DFT results

Formula & Space group & Case & Theory & Remark & Result \\
\hline
α-cristobalite SiO2(101) with 4.9 single silanols per nm² & - & band of the bend of OH bonded to Si (mixed with the Si-O stretch of OH bonded to Si; the lower in wavenumber of 2 such; one mode per cell) at the reacting site before the step O-SiMe3* + AlMe2(OiPr) → O-AlMe(OiPr)* + SiMe4 (earlier: SiMe3(NMe2) binds at O-H and loses NMe2 as HNMe2), 1.6 nm² cell & DFT-PBEsol & not checked against measurements; rough, from few k-points & sum of the two in-plane components of the infrared intensity per cell 170 km/mol \\
initially bare TiN(100), then modified (N replaced by O: 11.2 per nm²) & - & recoil ejection of Ti from the surface, kick along the outward normal to the Ti atom, which has 5 Ti-O bonds to the surface and lies 0.88 Å below the highest atom, 0.71 nm² cell at 0 K & r2SCAN molecular dynamics & not checked against measurements; the free atom's calculated spin isn't the real one's & estimated asymptotic outward kinetic energy of Ti for an initial recoil energy of 5.955 eV 0.06 eV; estimated asymptotic outward kinetic energy of Ti for an initial recoil energy of 8.722 eV 2.91 eV \\
N$_{2}$O on CO-precovered Ir(111) (7.8 CO/nm²) & - & 1.03 nm² cell & rev-vdW-DF2 & this method missed its lab check on clean surfaces; the layer rearranges into a higher form than its reference, and a lower one may exist & adsorption energy E$_{ads}$ (negative = bound) -0.18 eV; adsorption energy difference from the bare surface (positive if weaker) 0.38 eV \\
B1 magnesium oxide & - & (Na$_{Mg}$ + V$_{Mg}$) complex, charge +1, spin 2, about C2v symmetry, nucleus: O with 6 Mg at 2.06 to 2.14 Å, 5.83 Å from the atom with the most spin, mean of 2 alike & DD-PBE0 on HSE06 geometries & - & ¹⁷O Fermi contact term -0.63 MHz; anisotropic ¹⁷O hyperfine coupling constant b (A∥ = a + 2b) -1.29 MHz; nuclear quadrupole coupling constant of ¹⁷O -0.70 MHz; atomic spin population (Voronoi partitioning) 0.027 electrons \\
WN (tungsten mononitride) & Pm-3m, no. 221 & bound Br–vacancy pair, with the vacancy on the W site,, Br next to 3 W and 7 N, host N displaced off the lattice sites, including the vacancy's formation, Br taken from Br2 gas, removed W referred to the pure element & PBEsol on rescaled r2SCAN geometries & not checked against measurements & E$_{sol}$ (no ZPE) 4.92 eV; impurity solution energy after r2SCAN zero-point correction 4.95 eV \\
reaction of adsorbed Si$_{3}$H$_{8}$ with adsorbed bromine to form adsorbed SiH$_{3}$SiH$_{2}$SiH$_{2}$ and adsorbed HBr on Mo/Si-terminated tetragonal MoSi$_{2}$(110) & - & - & optB88-vdW//rev-vdW-DF2 & not checked against measurements; an adsorbate has partly split; a bond is so stretched that an adsorbate may be little more than its pieces & reaction energy for separately adsorbed reactants and products 1.21 eV \\
zinc-blende boron nitride & - & (C$_{B}$ + O$_{N}$) complex, charge 0, C3v symmetry & RPBE at r2SCAN's lattice & - & average distance between the defect C and its 3 neighbouring N atoms in a supercell of 96 lattice sites sampled at a single k-point 1.466 Å; average distance between the defect O and its 3 neighbouring B atoms in a supercell of 96 lattice sites sampled at a single k-point 1.530 Å \\
polar Pca2₁ Hf$_{0.5}$Zr$_{0.5}$O$_{2}$ containing Ba on 3.12% of cation sites together with compensating O-site vacancies on 1.56% of O sites & - & (001) film at -2% biaxial strain, one quasi-random Zr16Hf15BaO63 cell, lowest unconstrained path found for polarization reversal in 32 formula units & DFT-PBEsol & not checked against measurements & transition-state energy for polarization switching, relative to the initial polar state 28.1 meV per formula unit \\
3C-silicon carbide & F-43m, no. 216 & Fe$_{Si}$ center, net spin 4 μB at charge 0 and 5 μB at charge -1 & HSE06 + one-dimensional multiphonon theory & from an extrapolated curve; other routes probably dominate; such values missed their lab check badly, and real capture can be far faster & direct multiphonon hole capture cross-section at room temperature, charge state -1 2.3e-16 cm²; direct multiphonon hole capture cross-section at 150 K, charge state -1 3.6e-16 cm²; direct multiphonon hole capture cross-section at 450 K, charge state -1 2.4e-16 cm²; C$_{p}$ (300 K, direct multiphonon capture, defect charge q = -1 before capture) 2.1e-09 cm³/s; activation energy of the hole capture cross section near 300 K for charge state -1 -0.01 eV \\
H$_{2}$* dissociation to 2 H* on CoSi(100) (Co/Si termination, 8.5 Cl/nm² precoverage) & - & 1.17 nm² cell & RPBE//rev-vdW-DF2 & the surface itself rearranges; any barrier to entering the layer is left out & energy of the activated complex relative to the reactant in the gas phase 0.42 eV \\
hydrogenated amorphous silicon carbonitride (SiCN:H) with 21% H (modelled as Si46N32C26H28) & - & reaction Si-H + HBr → Si-Br + H2 of one molecule with one Si-H bond, at one 1.49 Å bond picked as typical, with the attacked Si bonded to 1 H, 1 N and 2 C, and the leaving H to 1 Si, with the molecule beside it, before it reacts & r2SCAN+rVV10 & the glass is a bond-switching model & q$_{Bader}$(attacked Si) 2.80 e; partial charge (Bader) on the leaving H -0.67 e; partial charge (Bader) on the molecule's Br -0.09 e; net atomic charge of the transferred H from Bader analysis 0.09 e \\
(111) face of bare gold & - & ordered monolayer of the carboxylic acid C7HF5O2 (R-COOH → RCOO* + ½ H2, R = pentafluorophenyl), 3.43 molecules per nm², 2 per cell & rev-vdW-DF2 & this kind of calculation missed its lab check; such tilts were far too large; without the herringbone reconstruction & mean chain tilt from the substrate normal 5.5 degrees \\
the reaction Al(CH3)2Cl* → Al(CH3)2* + Cl* on Al/Co-terminated CoAl(110) precovered with 14.3 Al per nm² & - & 0.91 nm² cell & r2SCAN+rVV10//rev-vdW-DF2 & the same calculation in rev-vdW-DF2 missed its lab check on clean surfaces' barriers; it may split as it lands; the slab's lower magnetic state isn't used; further bonds break past the saddle; the top lies below the separated reactants or products & intrinsic activation energy of the surface step, from the adsorbed reactant 0.22 eV \\
amorphous Ga-Zn oxide (Ga:Zn = 1:5) & - & O atom (neighbours Ga at 1.85 Å (which has 4 O), Zn at 1.93 Å (4 O), Zn at 1.93 Å (4 O)), defect-free, quenched sample 4, 1 eV broadening, energy scale calibrated to ZnO's measured peak & r2SCAN with half a core hole & such values missed their lab check; a learned potential made the glass & onset energy of the oxygen K-edge NEXAFS spectrum at the 0.25 Mb level 531.94 eV; centroid energy of the O K-edge absorption spectrum between 528 and 548 eV 538.88 eV; photon energy hν of the single maximum in the O K-edge photoabsorption cross-section 538.1 eV \\
Cu (copper) & Fm-3m, no. 225 & foreign Co atom on the (111) crystal face, unreconstructed, with the A step (close-packed, with a square microfacet), on the vicinal (557) surface with terraces 12.4 Å wide, one Co per 7.6 Å of step, with Co in place of a step-edge Cu atom & DFT-PBEsol & - & z − z(unrelaxed step edge) -0.18 Å; Δx from the unrelaxed step edge (+x towards the lower terrace) -0.14 Å; shortest Co-Cu interatomic distance 2.39 Å \\
hexafluorobutadiene adsorbed on bare bixbyite Y2O3(111) & - & coverage 0.52 per nm², reacted: split into 2 × F (on Y) and C4F4 (on O and Y), 2 C-F bonds opened & r2SCAN+rVV10 & not checked against measurements; other products may be lower & reactive chemisorption energy, gas-phase reference (negative = exothermic) -6.63 eV \\